First-principles data

When FeCuSb (P4/nmm) is calculated with r2SCAN (remark: metallic, and in good metals electrons carry most of the heat), the κe at 300 K (Wiedemann–Franz, PBEsol) is 35 W/m·K, the bulk/shear modulus ratio is 2.31, the longitudinal wave speed cL is 4.47 km s⁻¹, the transverse speed of sound is 2.34 km s⁻¹, the average elastic wave velocity vm is 2.62 km s⁻¹, the Debye characteristic temperature is 310 K and the κL,min is 0.80 W/m·K.